{"compound": "SF4 on α-quartz SiO2(0001) with 9.7 geminal silanols per nm²", "system": "intact molecule, surface coverage 0.70 nm^-2", "method": "r²SCAN+rVV10", "shortest nonbonded distance from adsorbate S to surface O [Å]": 2.98, "largest change in S-F bond length on adsorption [Å]": 0.038}